First-principles data

Within r2SCAN+rVV10 on r2SCAN geometries, an extra Ru atom in amorphous ZnSnO3 (charge +4, Fermi level at mid-gap, mean over cells' lowest sites) (remark: not checked against measurements; a learned potential made the glass; charge or spin leaves the guest in some cells) is found to have a solution energy relative to bulk Ru of -0.86 eV and an insertion energy relative to an isolated Ru atom of -7.53 eV.

Within r2SCAN meta-GGA, a C$_{O}$-Sc$_{Hf}$ pair in baddeleyite-type HfO$_{2}$ (lowest-energy configuration for each charge state) (remark: not checked against measurements) is found to have a trace of the relaxation volume tensor for q = +2, E$_{F}$ at the VBM of -2.9 Å3 and a defect relaxation volume in charge state +2 at E$_{F}$ = E$_{CBM}$ of -1.1 Å3.

A lattice P atom given an initial recoil energy in GaP [F$\bar{4}$3m] (struck atom bonded to 4 Ga, 144 atoms per cell, 0 K, momentum transfer along [1 0.08 0.09], 55° off the direction to a bonded atom, Ga lying 4.3 Å downrange at a lateral offset of 1.4 Å) was studied in r2SCAN molecular dynamics (remark: not checked against measurements; from the kinematics of one head-on collision with a free atom), where its E$_{min}$ of H ions to transfer E$_{d}$ (any surviving defect) equals 123 eV, its E$_{min}$ of He ions to transfer E$_{d}$ (any surviving defect) equals 37.0 eV, its E$_{min}$ of B ions to transfer E$_{d}$ (any surviving defect) equals 19.6 eV, its E$_{min}$ of F ions to transfer E$_{d}$ (any surviving defect) equals 15.9 eV, its E$_{min}$ of Ar ions to transfer E$_{d}$ (any surviving defect) equals 15.2 eV and its E$_{min}$ of As ions to transfer E$_{d}$ (any surviving defect) equals 18.1 eV.

an unsupported monoclinic θ-Al$_{2}$O$_{3}$(010) film (C2/m, 10 cation layers) (reference cell for hkl: 11.8 × 2.9 × 5.6 Å, adsorbate loading per face: 6 H$_{2}$O per 64 Å²) was studied in r2SCAN on r2SCAN+rVV10 geometries (remark: the same calculation in r2SCAN+rVV10 missed its lab check), where its surface energy (mean of both faces, relative to the crystal and free H2O at 0 K) equals -0.4 J/m² and its average adsorption energy E$_{ads}$ per H$_{2}$O molecule, referenced to the clean slab (negative if favourable) equals -1.511 eV.

Within r2SCAN meta-GGA, C2/m β-Ga$_{2}$O$_{3}$ with 4.17% Bi-for-Ga substitution (1.6×10²¹ dopants per cm³) (ordered neutral dopants, site CN = 6 (O neighbors), undoped-host lattice (r2SCAN), site sym. m, w/o SOC) (remark: not checked against measurements) is found to have a calculated mean energy of the in-gap dopant band (VBM = 0) of 1.35 eV, a calculated lower edge of the impurity band (IB) in the bandgap relative to E$_{V}$ of 1.11 eV, a calculated high-energy edge of the impurity band in the forbidden gap, measured from the top of the valence band of 1.42 eV, an electron occupancy of the impurity band in the bandgap of 100 %, a proportion of the impurity-induced gap states residing on bismuth of 28 % and a total projected weight of the in-gap impurity states on Bi's neighbors of 59 %.

A B$_{Si}$-Na$_{i}$ pair in low quartz (SiO$_{2}$) (charge -1, spin 1/2, about C1 symmetry, nucleus: B with 4 O at 1.44 to 1.51 Å, part of the defect, 5.3 Å from the atom with the most spin) was studied in r2SCAN on HSE06 geometries (remark: this charge is never the stable one; in a test radical the isotropic part was over 25% off the all-electron value), where its ¹¹B Fermi contact term A$_{iso}$ equals 0.10 MHz and its ¹¹B anisotropic hyperfine constant b (A∥ = a + 2b) equals 0.14 MHz.

polar orthorhombic (Pca21) ZrO2 with Ga on 12.5% of the cation sites and compensating vacancies on 3.12% of the O sites ((111) film at +2% biaxial strain, one quasi-random Zr28Ga4O62 cell, uniform polarization reversal with oxygen crossing the cation planes, through Pbcm) was studied in r2SCAN+rVV10 (remark: this method missed its lab check; the polar phase is strongly distorted; includes an atom's hop to another site; real films switch at far lower fields), where its intrinsic E$_{c}$ from the steepest slope of the path (forward) equals 13.1 MV/cm and its homogeneous-switching coercive field from the path's steepest slope, backward equals 10.3 MV/cm.

A Ga atom (with a share of the trapped electrons; neighbours O at 1.89, 1.93 and 1.93 Å; nearest metal Zn at 2.51 Å; 1.71 Å from the defect) at an O vacancy (charge 0; the missing O was bonded to 1 Ga and 3 Zn; nearest metals Zn at 1.6 Å, Ga at 1.7 Å, Zn at 2.3 Å, Zn at 2.5 Å and In at 3.2 Å) in a-In–Ga–Zn–O with cation ratio In:Ga:Zn = 3:2:1 was studied in r2SCAN meta-GGA (remark: a learned potential made the glass), where its Δn$_{s}$ in the atomic sphere relative to the same atom without the defect equals 0.11.

the reaction CHOH* → COH* + H* on Si-terminated HfSi(210) (axes b < c < a) was studied in optB88-vdW//rev-vdW-DF2 (remark: not checked against measurements), where its surface reaction energy ΔE, each adsorbate in its own cell equals 0.47 eV.

Mo$_{Zn}$ in wurtzite ZnO (charge +2, spin 1, about C3v symmetry, nucleus: Mo with 5 O at 1.91 to 2.19 Å, part of the defect and with the most spin) was studied in PBEsol on HSE06 geometries (remark: not checked against measurements), where its quadrupole coupling constant e²qQ/h of ⁹⁵Mo equals 6.04 MHz.

Within HSE06 on r2SCAN geometries, a Zn atom (bonded to 5 O; to 4 O without the defect; 3.82 Å from the defect) at an O vacancy holding one H (charge -1; as H on metal; the missing O was bonded to 2 In and 2 Zn; nearest metals Zn at 1.8 Å, Zn at 2.0 Å, In at 2.1 Å, In at 2.6 Å and Zn at 3.8 Å) in amorphous form of InGaZnO$_{4}$ (remark: such values missed their lab check; a learned potential made the glass; it may ionize in a larger cell; metals trap two of the electrons, and in HSE06 such forms are almost never as stable as charge +1) is found to have a ⁶⁷Zn quadrupolar coupling constant C_Q of -14.2 MHz.

Within transition-state theory on RPBE with PBEsol's prefactor, a single Fe adatom on W(211) (remark: the same calculation in r2SCAN+rVV10 missed its lab check on barriers; the prefactor is assumed, and may be tenfold off) is found to have a rate per path of the adatom exchange mechanism with a surface-layer atom at 25 °C of 1.3e-19 s⁻¹, a rate per path of the adatom exchange mechanism with a surface-layer atom at 100 °C of 2.6e-13 s⁻¹, a rate per path of the adatom exchange mechanism with a surface-layer atom at 250 °C of 4e-06 s⁻¹ and a rate per path of the adatom exchange mechanism with a surface-layer atom at 400 °C of 0.039 s⁻¹.